Simulation summary

| Crystal | Functional | Thermal ionization energy of the first trapped electron [eV] |
|---|---|---|
| 3-fold coordinated VO with a neighboring Ti atom in HfO2 for Δμ(O) = −4.5 eV | r²SCAN (Freysoldt) | 1.84 |